First-principles data

YSc2N3 (Cmcm), -2.25% uniaxial strain along [010]; PET-OMat-S (machine-learned potential); atomic volume: 15 Å^3/atom